According to DFT-r2SCAN, Gd3SbO3 [C2/m] has a n(Sb 5p) per atom summed over filled states of 4.0, a Sb 5p-band center vs. VBM (occupied states) of -2.21 eV, a n(O 2p) per atom summed over filled states of 4.8 and an O 2p-band center vs. VBM (occupied states) of -5.26 eV.